Calculated properties

With HISS, we obtain for an osmium atom occupying a cadmium lattice site in CdTe (spin state with total moment 1 μB for defect charge +1 and 2 μB for defect charge 0) (remark: the spin is unsure; this method missed its lab check) a (0/+) donor level above the valence band of 0.89 eV and a (0/+) donor level below the conduction band of 0.96 eV. With r2SCAN with HSE06 band edges + a polaron self-interaction correction, we obtain for a calcium atom occupying a gallium lattice site in corundum-type Ga₂O₃ (remark: the host's gap may be too narrow; the carriers probably lie mostly on the host's atoms; this method missed its lab check) a (-/0) acceptor level above the valence band of 1.25 eV and a (-/0) acceptor level below the conduction band of 3.39 eV. With DD-RSH-CAM, we obtain for an erbium atom occupying a molybdenum lattice site in 3R-MoS₂ [No. 160] (remark: a charge may not be stable; this method missed its lab check; 4f levels left out) a (3-/2-) triple acceptor level above the valence band of 1.16 eV and a (3-/2-) triple acceptor level below the conduction band of 0.16 eV. With HISS, we obtain for a chromium atom occupying a lanthanum lattice site in A-type La₂O₃ (μ_tot(q = -1) = 4 μB, μ_tot(q = -2) = 5 μB, q = -1 in a metastable atomic configuration) (remark: one charge is never the lowest (negative U); the spin is unsure; this method missed its lab check) a (2-/-) double acceptor level above the valence band of 5.04 eV and a (2-/-) double acceptor level below the conduction band of 0.85 eV. Calculations on Be on Dy's site in Dy2O3 [Ia-3] (on the 8a site with 6 O neighbours at a mean 2.28 Å) with DD-RSH-CAM (remark: the host's gap may be too wide; this method missed its lab check; 4f levels left out) yield a (2+/3+) triple donor level above the valence band of 1.94 eV, a (2+/3+) triple donor level below the conduction band of 4.79 eV, a (-/0) acceptor level above the valence band of 2.39 eV and a (-/0) acceptor level below the conduction band of 4.33 eV. Calculations on a niobium atom occupying a zirconium lattice site in monoclinic ZrO₂ [No. 14] (spin state with total moment 1 μB for defect charge 0 and 2 μB for defect charge -1) with DD-r2SCAN yield a (-/0) acceptor level above the valence band of 4.76 eV and a (-/0) acceptor level below the conduction band of 1.25 eV. With r2SCAN+rVV10 with HSE06 band edges + a hydrogenic model with r2SCAN's band mass, we obtain for interstitial Ag in Al4Sb3As [P-43m] (an ordered alloy) (remark: a lower state may be missing; spin-orbit coupling matters here, and is left out; less sure for a partly filled d or f shell) a (0/+) donor level above the valence band of 1.40 eV and a (0/+) donor level below the conduction band of 0.02 eV. Calculations on Pb on Al's site in Al7BN8 [Cm] (an ordered alloy, on the 4b site with 4 N neighbours at a mean 1.90 Å) with G0W0@r2SCAN + r2SCAN relaxation energies (remark: spin-orbit coupling matters here, and is left out; the host's gap may be too narrow; not converged with the cell's size; not checked against measurements) yield a (0/+) donor level above the valence band of 3.48 eV and a (-/0) acceptor level above the valence band of 3.71 eV. Calculations on a complex of a tantalum atom occupying a tin lattice site and a tin vacancy defect in rutile SnO₂ (global-minimum configuration found for each charge state) with DD-r2SCAN (remark: not checked against measurements) yield a (3-/2-) triple acceptor level above the valence band of 2.82 eV, a linear pressure coefficient of ε(-2/-3) − E_VBM of 7 meV/GPa and a d[E_C − ε(-2/-3)]/dP of 46 meV/GPa. Calculations on a niobium atom occupying a magnesium lattice site in cubic ordered Mg₀.₁₂₅Zn₀.₈₇₅Se [No. 216] (ordered alloy) with G0W0@r2SCAN + r2SCAN relaxation energies (remark: less sure for a partly filled d or f shell; a charge may not be stable; an unsure finite-size correction; the host's gap may be too narrow; not converged with the cell's size; not checked against measurements) yield a (2+/3+) triple donor level above the valence band of 0.47 eV. Calculations on interstitial zinc in cubic ordered AlSb₀.₁₂₅As₀.₈₇₅ [No. 216] (ordered alloy) with DD-RSH-CAM (remark: a lower state may be missing; this method missed its lab check) yield a (+/2+) double donor level above the valence band of 1.03 eV, a (+/2+) double donor level below the conduction band of 0.75 eV, a (0/+) donor level above the valence band of 1.28 eV and a (0/+) donor level below the conduction band of 0.51 eV. With DD-r2SCAN, we obtain for a complex of substitutional zinc and interstitial cobalt in Si (global-minimum configuration found for each charge state) (remark: the spin is unsure) a (-/0) acceptor level above the valence band of 0.37 eV, a linear pressure coefficient of ε(0/-1) − E_VBM of -4 meV/GPa and a d[E_C − ε(0/-1)]/dP of -13 meV/GPa. Calculations on interstitial Co in amorphous Nb₂O₅ (mean over the most stable site of each cell) with r2SCAN meta-GGA (remark: not checked against measurements; a learned potential made the glass; an electronic state is unsure) yield a (+/2+) double donor level above the valence band of 2.82 eV. Calculations on As on O's site in B-Ta2O5 [C2/c] (on the 8f site with 2 Ta neighbours at a mean 1.92 Å) with HSE06 hybrid DFT (remark: an unsure finite-size correction; the host's gap is unsure; not checked against measurements) yield a (5+/7+) transition level above the valence band of 1.94 eV and a (5+/7+) transition level below the conduction band of 2.81 eV. Calculations on a carbon atom occupying a magnesium lattice site in cubic ordered Mg₀.₂₅Zn₀.₇₅Se [No. 215] (ordered alloy) with G0W0@r2SCAN + r2SCAN relaxation energies (remark: a charge may not be stable; the host's gap may be too narrow; not converged with the cell's size; not checked against measurements) yield a (0/+) donor level above the valence band of 1.47 eV, a (-/0) acceptor level above the valence band of 1.72 eV and a (2-/-) double acceptor level above the valence band of 2.62 eV. With r2SCAN with HSE06 band edges, we obtain for a rhenium atom occupying an yttrium lattice site in rhombohedral YOF [No. 166] (remark: spin-orbit coupling matters here, and is left out; less sure for a partly filled d or f shell; a charge may not be stable; an unsure finite-size correction; the carriers may be the host's own; the host's gap may be too narrow) a (4-/3-) transition level above the valence band of 6.35 eV and a (4-/3-) transition level below the conduction band of 0.29 eV.